Calculated properties

At the r²SCAN level, hexagonal Zr₄CuInC₂ (P-6m2) shows a reflectivity at 450 nm of 47 %, a reflectivity at 550 nm of 39 %, a reflectivity at 633 nm of 45 % and a reflectivity at 650 nm of 46 %.

At the r²SCAN level, rhombohedral YbMo₆Se₈ (R-3) shows a barycentre of the filled part of the Se 4p band referenced to the Fermi energy of -3.47 eV.